Simulation summary

Q: What does r2SCAN+rVV10 give for VAgGa [P4/nmm]?
A: The electronic DOS in a window of about ±0.4 eV centered on the Fermi energy is 0.449 states/eV per atom.

Task: estimate the PBEsol+SOC result for V3S4 (trivanadium tetrasulfide) [C2/m].
Answer: electronic DOS in a window of about ±0.4 eV centered on the Fermi energy 0.562 states/eV per atom, highest spin magnetic moment among all atomic sites 1.674 μB and largest orbital moment magnitude on any atom 0.023 μB

Task: estimate the DFT (PBEsol) result for La8Co3Pd [R-3m].
Answer: electronic DOS in a window of about ±0.4 eV centered on the Fermi energy 1.026 states/eV per atom and mixing energy relative to La2Pd and La2Co in the R-3m structure -7.045 meV/atom

Q: What does r2SCAN meta-GGA give for Hg_Ag in La2Ag2O5 [C2/m] (1/8 substitution)?
A: The electronic DOS in a window of about ±0.4 eV centered on the Fermi energy is 0.175 states/eV per atom.

Task: estimate the r2SCAN meta-GGA result for v_Ge (q = 0) (site 4 of 5) in SnGe11 [C222] (simulation box of 24 atoms).
Answer: electronic DOS in a window of about ±0.4 eV centered on the Fermi energy 0.230 states/eV per atom

Q: What does optB88-vdW give for Zr_La in LaYPt2 [Amm2] (1/6 substitution)?
A: The electronic DOS in a window of about ±0.4 eV centered on the Fermi energy is 0.688 states/eV per atom.

Q: What does HSE06 hybrid DFT give for He_i (q = 0) in CaPdAs2 [P2_1/m] (simulation box of 32 atoms)?
A: The electronic DOS in a window of about ±0.4 eV centered on the Fermi energy is 0.268 states/eV per atom.

Q: What does r2SCAN+SOC give for Sn_Pt in A15 Cr3Pt (25% Sn doping)?
A: The electronic DOS in a window of about ±0.4 eV centered on the Fermi energy is 1.090 states/eV per atom.